Formula  Space group  Theory  Result
CaScCo4  F-43m  r²SCAN  Ca 3d projected DOS at the Fermi level (states/eV per Ca atom) 0.22; Sc 3d projected DOS at the Fermi level (states/eV per Sc atom) 0.36; Co 3d projected DOS at the Fermi level (states/eV per Co atom) 1.49
CaLaIrGe2  C2/m  r²SCAN  Ca 3d projected DOS at the Fermi level (states/eV per Ca atom) 0.32; La 5d projected DOS at the Fermi level (states/eV per La atom) 0.57; La 4f projected DOS at the Fermi level (states/eV per La atom) 0.060; Ir 5d projected DOS at the Fermi level (states/eV per Ir atom) 0.51; Ge 4s projected DOS at the Fermi level (states/eV per Ge atom) 0.024; Ge 4p projected DOS at the Fermi level (states/eV per Ge atom) 0.35
LaAu₂In₃  C2/m, monoclinic  r²SCAN  La 5d projected DOS at the Fermi level (states/eV per La atom) 0.57; La 4f projected DOS at the Fermi level (states/eV per La atom) 0.075; Au 5d projected DOS at the Fermi level (states/eV per Au atom) 0.051; In 5s projected DOS at the Fermi level (states/eV per In atom) 0.041; In 5p projected DOS at the Fermi level (states/eV per In atom) 0.26
Sr₂Cu₃AgSb₄  P4̄m2, tetragonal  r²SCAN  Sr 4d projected DOS at the Fermi level (states/eV per Sr atom) 0.19; Cu 3d projected DOS at the Fermi level (states/eV per Cu atom) 0.15; Ag 4d projected DOS at the Fermi level (states/eV per Ag atom) 0.096; Sb 5s projected DOS at the Fermi level (states/eV per Sb atom) 0.033; Sb 5p projected DOS at the Fermi level (states/eV per Sb atom) 0.49
Ti₂MnIr  Fm3̄m, cubic  r²SCAN  Ti 3d projected DOS at the Fermi level (states/eV per Ti atom) 0.18; Mn 3d projected DOS at the Fermi level (states/eV per Mn atom) 0.17; Ir 5d projected DOS at the Fermi level (states/eV per Ir atom) 0.040
Ba₁₀Ge₇O₃  P6̄m2, hexagonal  r²SCAN  Ba 5d projected DOS at the Fermi level (states/eV per Ba atom) 0.35; Ge 4s projected DOS at the Fermi level (states/eV per Ge atom) 0.010; Ge 4p projected DOS at the Fermi level (states/eV per Ge atom) 0.34; O 2p projected DOS at the Fermi level (states/eV per O atom) 0.040
titanium ditelluride  P6₃mc, hexagonal  r²SCAN+rVV10  Ti 3d projected DOS at the Fermi level (states/eV per Ti atom) 1.00; Te 5s projected DOS at the Fermi level (states/eV per Te atom) 0.007; Te 5p projected DOS at the Fermi level (states/eV per Te atom) 0.14
SrPd4Sn4  I4/m  r²SCAN  Sr 4d projected DOS at the Fermi level (states/eV per Sr atom) 0.29; Pd 4d projected DOS at the Fermi level (states/eV per Pd atom) 0.080; Sn 5s projected DOS at the Fermi level (states/eV per Sn atom) 0.046; Sn 5p projected DOS at the Fermi level (states/eV per Sn atom) 0.16
NiIrGe₂  P2₁/m, monoclinic  r²SCAN  Ni 3d projected DOS at the Fermi level (states/eV per Ni atom) 0.22; Ir 5d projected DOS at the Fermi level (states/eV per Ir atom) 0.22; Ge 4s projected DOS at the Fermi level (states/eV per Ge atom) 0.025; Ge 4p projected DOS at the Fermi level (states/eV per Ge atom) 0.15
Ba2Al3  Immm  r²SCAN  Ba 5d projected DOS at the Fermi level (states/eV per Ba atom) 0.70; Al 3p projected DOS at the Fermi level (states/eV per Al atom) 0.40
Ba₆S₅  C2/m, monoclinic  r²SCAN+rVV10  Ba 5d projected DOS at the Fermi level (states/eV per Ba atom) 0.58; S 3p projected DOS at the Fermi level (states/eV per S atom) 0.020
Ni₃Zn₄  R3̄m, rhombohedral  r²SCAN  Ni 3d projected DOS at the Fermi level (states/eV per Ni atom) 0.64; Zn 3d projected DOS at the Fermi level (states/eV per Zn atom) 0.015